Simulation summary

Within r2SCAN+rVV10, the removal of one surface atom as SiH2(g) on (2×1)-reconstructed Si0.5Ge0.5(100) surface with every dimer atom capped by a single H, after adsorbing 6.5 × 10¹⁴ O atoms/cm² (1.23 nm² cell) (remark: not checked against measurements; a rebuilt layer, which a real surface needn't reach; an upper bound; one random arrangement of the alloy) is found to have a lowest removal energy found among the sites, with any ligands supplied by the surface of 4.82 eV.
Pd on C's site in C (Fd-3m) (net spin 2 μB at charge 0 and 3 μB at charge -1) was studied in r²SCAN (remark: the spin is unsure; such values missed their lab check), where its luminescence band width at 0 K for capture of an electron by the defect with charge 0 equals 0.19 eV and its PL band width W(0 K) for hole capture by the -1 state equals 0.21 eV.
Cd on the As site in monoclinic arsenic(III) selenide (on the 4e site with 3 Se neighbours at a mean 2.42 Å) was studied in HSE06 (remark: not checked against measurements), where its lower end of the stable charge-state range equals -1 e.
the reaction Hf(N(CH3)2)(NH2)(Cp)* → Hf(N(CH3)2)Cp(NH)* + H* on Hf/N-terminated HfN(100) was studied in r2SCAN+rVV10//rev-vdW-DF2 (remark: this method puts whole depositions too far uphill), where its reaction energy E_rxn, non-interacting separate adsorbates equals -0.74 eV.
Sn on the Nb site in niobium nitride Nb4N3 (I4/mmm) (the lowest of the inequivalent sites) was studied in PBEsol on r2SCAN geometries (remark: not checked against measurements), where its solution energy of Sn relative to bulk Sn and bulk Nb equals 4.33 eV.
Within PBE0-D3(BJ)/SMD//B3LYP-D4, the aqueous cleavage of the Si-N bond of SiF3-NHSiH3 (a cluster model of silicon nitride) by OH⁻ (6 further explicit waters, etchant at 1 mol/L, associative path) (remark: this method missed its lab check; the change with temperature is unreliable; ωB97M-V's Si-N barriers are far below those from measured etch rates) is found to have a log10 of the Eyring rate constant per bond (s⁻¹) at 80 °C and 1 M etchant of 4.1.
Within r2SCAN+rVV10, calcium- and titanium-codoped wurtzite AlN, with 8.33% and 8.33% of cation sites occupied, respectively ((0001) film at -3% biaxial strain, one quasi-random Al40Ca4Ti4N48 cell, lowest unconstrained path found for polarization reversal in 48 formula units) (remark: not checked against measurements) is found to have a switching barrier Eb of 89.8 meV per formula unit.
Within optB88-vdW//rev-vdW-DF2, the reaction Ti(CH3NCH2)(N(CH3)2)Cl2* → Ti(N(CH3)2)Cl2* + CH3NCH2* on Si-terminated C49-TiSi2(021) (axes a < c < b) (remark: the same calculation in rev-vdW-DF2 missed its lab check) is found to have a forward activation barrier from the adsorbed reactant of 0.65 eV.
An O atom (bonded to 3 Ga; 2.93 Å from the defect) at an O vacancy holding one H (charge +1; as H on metal; the missing O was bonded to 2 Ga and 1 Zn; nearest metals Zn at 1.9 Å, Ga at 2.0 Å, Ga at 2.4 Å, Zn at 3.2 Å and Ga at 3.3 Å) in amorphous Ga-Zn oxide (Ga:Zn = 1:2) was studied in r²SCAN (remark: such values missed their lab check; a learned potential made the glass), where its ¹⁷O NMR quadrupolar coupling parameter C_Q equals 4.88 MHz and its asymmetry ηQ of the quadrupole coupling tensor equals 0.35.
Y on Al's site next to a vacancy of O in alpha-Al2O3 (R-3c) (net spin 1 μB at charge +1 and 0 μB at charge 0) was studied in DD-r2SCAN (remark: such values missed their lab check), where its Eem for electron capture at q = +1 (vertical, if radiative) equals 3.16 eV, its optical ionization energy (vertical) for electron detrapping from charge 0 equals 6.15 eV, its Eem for hole capture at q = 0 (vertical, if radiative) equals 4.00 eV and its vertical valence-band-to-defect transition energy, initial charge +1 equals 6.98 eV.
HF-adsorbed rutile SnO2(110) (surface density 1.6 HF nm⁻², no preadsorbed species) (1.29 nm² cell) was studied in r2SCAN+rVV10 (remark: from a provisional projection; sensitive to the slab's thickness), where its mean ICOHP per F–Sn bond, added F with 1 Sn neighbours equals -5.38 eV and its mean ICOBI per F–Sn bond, added F with 1 Sn neighbours equals 0.51.
the gas-phase protolysis Sc(MeCp)3 + HCOOH → Sc(HCOO)(MeCp)2 + MeCpH (MeCpH: 1-methylcyclopentadiene) was studied in ωB97M-V//ωB97X-D3(BJ) (remark: this method missed its lab check on transition metals' reaction enthalpies), where its ΔH_rxn at 298 K equals -136.8 kJ/mol, its Gibbs free energy change for the reaction at 100 °C and 1 bar equals -141.4 kJ/mol, its Gibbs free energy change for the reaction at 200 °C and 1 bar equals -143.4 kJ/mol, its Gibbs free energy change for the reaction at 300 °C and 1 bar equals -145.6 kJ/mol and its Gibbs free energy change for the reaction at 400 °C and 1 bar equals -147.8 kJ/mol.
S bound to the Al vacancy in niobium trialuminide (I4/mmm) (the lowest of the inequivalent Al sites, S next to 4 Nb and 8 Al, including the vacancy's formation, S taken from S2 gas, removed Al referred to the pure element) was studied in PBEsol on rescaled r2SCAN geometries (remark: not checked against measurements), where its energy of solution ΔE_sol (ZPE not included) equals 0.68 eV and its solution energy E_sol with r²SCAN ZPE equals 0.70 eV.
Within HSE06 on r2SCAN+rVV10 geometries, tetragonal (P42/nmc) ZrO2 with Al on 6.25% of the cation sites, Si on 3.12% of the cation sites and compensating vacancies on 1.56% of the O sites (stress-free, one quasi-random Zr29Al2SiO63 cell) (remark: the same calculation in r2SCAN+rVV10 missed its lab check; the polar phase is strongly distorted) is found to have an energy difference from the polar Pca2_1 phase, E − E(Pca2_1) of -32.7 meV per formula unit.
Within PBEsol on HSE06 geometries, Co on Zr's site in monoclinic ZrO2 (P21/c) (charge -2, spin 3/2, about C1 symmetry, nucleus: Zr with 7 O at 1.97 to 2.34 Å, 3.85 Å from the atom with the most spin) (remark: hardly checked against measurements for such a metal; the isotropic part is numerically unsure by about 3 MHz; the isotropic part lacks core polarization) is found to have an isotropic component of the ⁹¹Zr hyperfine tensor of -3.53 MHz.
intermediate 1 in the scission of the Si-O bond of SiO2 (cluster model Si(OSiH3)(OH)2-OSiH3) by the HF2⁻ anion in an aqueous medium (6 further explicit waters, etchant at 1 mol/L, associative path; at this point: adduct) was studied in ωB97M-V/SMD//B3LYP-D4, where its Wiberg bond order between the central Si and the leaving O equals 0.58, its IAO charge on the central Si atom equals 1.88 e, its IAO charge on the leaving O equals -1.04 e and its Wiberg bond index of the newly formed Si–F bond equals 0.41.